Calculated properties

## wurtzite GaN [P63mc], point defect Pt_i, charge +3, spin 1/2, about C1 symmetry, nucleus: Ga with 4 N at 1.82 to 2.08 Å and 1 Pt at 2.40 Å, 2.4 Å from the atom with the most spin
HSE06 results
remark: this charge is never the stable one; the isotropic part lacks core polarization
principal value of A(⁶⁹Ga) closest to zero: -29.6 MHz
gallium-69 hyperfine parameter along the principal axis of second-strongest coupling: -32.8 MHz
⁶⁹Ga principal hyperfine coupling constant (largest in magnitude): -34.2 MHz